fluorinated monoclinic HfO2(001) surface with 7.6 bridging F atoms per nm², Br atom (bonded to H, and to Hf of the surface) of intact adsorbed HBr, at a coverage of 0.95/nm²
functional: r²SCAN ΔSCF on r²SCAN+rVV10 geometries
remark: not checked against measurements; one of several forms of this termination; the surface is metastable, as it has a lower form; at best metastable, as a reacted form is lower
core-level Br 3d5/2 binding-energy shift (relative to Br bonded to H in gaseous HBr): -0.37 eV
initial-state part of the Br 3d5/2 shift (relative to Br bonded to H in gaseous HBr): 1.26 eV
final-state (screening) part of the Br 3d5/2 shift (relative to Br bonded to H in gaseous HBr): -1.63 eV

adsorbed SiH3CH3 → adsorbed SiH2CH3 + adsorbed H on Co/Si-terminated CoSi(100) bearing 2.6 acac ligands per nm², 1.56 nm² cell, acac: acetylacetonate
functional: harmonic transition-state theory on RPBE//rev-vdW-DF2
remark: the reactant is unbound in this method, so this means little
log10 of the forward rate constant in s⁻¹ (200 °C): 3.4
log10 of the forward rate constant in s⁻¹ (300 °C): 4.7
log10 of the forward rate constant in s⁻¹ (400 °C): 5.6